{"compound": "triclinic O₅SSn", "space_group": "#2", "method": "HSE", "calculated VBM–CBM gap [eV]": 4.35}
{"compound": "wurtzite-derived MoN₄Zn₃", "system": "(110) facet", "method": "r²SCAN", "surface energy γ [J/m2]": 1.03}
{"compound": "hexagonal Ag₁₅Pd", "space_group": "#187", "method": "r2SCAN+rVV10", "shear elastic modulus [GPa]": 35, "Young's modulus [GPa]": 95}
{"compound": "CaFeSiO5", "space_group": "C2/c", "method": "r²SCAN", "net magnetic moment μ [Bohr magnetons per atom]": 0.00}